silver bound at the boron site in silica of chabazite topology with 1 Ge
functional: r²SCAN-D4
BE of CO: 94.8 kJ/mol
BE of CO2: 39.6 kJ/mol
mass density: 1.85 g/cm^3
PLD: 3.1 angstrom